Ti-substituted Pca2₁ ZrO2, 6.25% of cation sites, clamped to the polar phase's (001) plane at -1% biaxial strain, in its own lowest orientation, one quasi-random Zr30Ti2O64 cell / r2SCAN (remark: not checked against measurements) / energy relative to the polar Pca21 film: 0.0 meV per formula unit
polar orthorhombic (Pca21) Hf0.5Zr0.5O2, clamped to the polar phase's (001) plane at +1% biaxial strain, in its own lowest orientation, one quasi-random Hf16Zr16O64 cell / HSE06 on r2SCAN+rVV10 geometries (remark: not checked against measurements) / energy relative to the polar Pca21 film: -4.0 meV per formula unit
charge-compensated Ca-doped tetragonal HfO2 (P42/nmc) with Ca on 3.12% of cation sites and vacancies on 1.56% of O sites, clamped to the polar phase's (111) plane at -3% biaxial strain, in its own lowest orientation, one quasi-random Hf31CaO63 cell / r2SCAN (remark: the same calculation in r2SCAN+rVV10 missed its lab check; the tetragonal cell is distorted, and is tetragonal only on average) / energy relative to the polar Pca21 film: -29.3 meV per formula unit
antipolar orthorhombic (Pbca) Hf0.5Zr0.5O2 with Ge on 6.25% of the cation sites, clamped to the polar phase's (001) plane at -2% biaxial strain, in its own lowest orientation, one quasi-random Hf15Zr15Ge2O64 cell / LDA (remark: not checked against measurements) / energy relative to the polar Pca21 film: -15.9 meV per formula unit
tetragonal (P42/nmc) ZrO2 with Y on 6.25% of the cation sites and compensating vacancies on 1.56% of the O sites, clamped to the polar phase's (001) plane at +1% biaxial strain, in its own lowest orientation, one quasi-random Zr30Y2O63 cell / r2SCAN+rVV10 (remark: this method missed its lab check) / energy relative to the polar Pca21 film: 15.7 meV per formula unit
Ga-doped antipolar orthorhombic Pbca Hf0.5Zr0.5O2 with 6.25% Ga on the cation sites and 1.56% charge-compensating O vacancies on the O sites, clamped to the polar phase's (001) plane at 0% biaxial strain, in its own lowest orientation, one quasi-random Hf15Zr15Ga2O63 cell / r2SCAN+rVV10 (remark: not checked against measurements) / energy relative to the polar Pca21 film: -2.1 meV per formula unit
antipolar orthorhombic Pbca HfO2, clamped to the polar phase's (001) plane at +3% biaxial strain, in its own lowest orientation / r2SCAN (remark: not checked against measurements) / energy relative to the polar Pca21 film: -20.3 meV per formula unit
charge-compensated Sc-doped tetragonal Hf0.5Zr0.5O2 (P42/nmc) with Sc on 6.25% of cation sites and vacancies on 1.56% of O sites, clamped to the polar phase's (111) plane at +3% biaxial strain, in its own lowest orientation, one quasi-random Hf15Zr15Sc2O63 cell / LDA (remark: the same calculation in r2SCAN+rVV10 missed its lab check; the tetragonal cell is distorted, and is tetragonal only on average) / energy relative to the polar Pca21 film: -6.9 meV per formula unit